- Ni2InTaO6 (R3): r²SCAN+U hull distance 41 meV atom⁻¹, density ρ 7.62 g/cm3, DFT+SOC formation energy -2.088 eV per atom